formula  space group  system  theory  remark  result
bare C54-TiSi2(001)  -  reaction C3H9Si* + H2O → C3H10OSi + H* at a full inhibitor layer of (dimethylamino)trimethylsilane (bound by SiMe3(NMe2) → SiC3H9* + C2H6N*; 1.3 per nm²), 1.57 nm² cell, gas at 10 Pa  transition-state theory on optB88-vdW//r²SCAN+rVV10  r2SCAN+rVV10 missed its lab check on layers' densities and losses; a higher saddle may lie on the way; the slab has a lower form  common logarithm of the net per-site reaction rate in s⁻¹ at 150 °C, competition from other reactions ignored 3.1; common logarithm of the net per-site reaction rate in s⁻¹ at 250 °C, competition from other reactions ignored 2.6; common logarithm of the net per-site reaction rate in s⁻¹ at 350 °C, competition from other reactions ignored 2.3; common logarithm of the net per-site reaction rate in s⁻¹ at 450 °C, competition from other reactions ignored 2.1
W  Im-3m  free-standing 0.44 nm diameter [100] nanowire, 3 atoms per repeat, 300 K, current along the wire  PBEsol on rescaled r²SCAN geometries  not checked against measurements  ballistic Landauer conductance at μ − E_F = -0.2 eV 2.22 G₀; ballistic Landauer conductance at μ − E_F = -0.1 eV 3.01 G₀; ballistic Landauer conductance at μ − E_F = +0.1 eV 2.66 G₀; ballistic Landauer conductance at μ − E_F = +0.2 eV 3.36 G₀
fourth transition state in the aqueous cleavage of the Ti-O bond of TiF3-OTi(OH)3 (a cluster model of TiO2) by HF2⁻  -  3 further explicit waters, etchant at 1 mol/L, a path on which the metal first binds the new group; at this point: Ti-O breaks  B3LYP-D4/C-PCM  -  Ti–O distance to the leaving group 3.220 Å; imaginary frequency magnitude 39 cm⁻¹
SiO2(101) (α-cristobalite, single SiOH: 4.9 nm⁻²)  -  N atom (in C3H9NSi; bonded to 2 C and Si; accepting an H bond from O) of the adsorbed product of the step O-SiMe2(NMe2)* + H → O-SiMe(NMe2)* + CH4 (earlier: SiMe2(NMe2)2 binds at O-H and loses NMe2 as HNMe2), coverage 0.61 per nm²  r²SCAN on r²SCAN+rVV10 geometries  the product may have lower forms  Q_Bader of N (ground state) -1.51 e; final-state partial charge on N from Bader analysis, including the charge of the core hole -1.33 e; adsorbate Bader electron gain in the core-hole state (overstates charge transfer) 0.14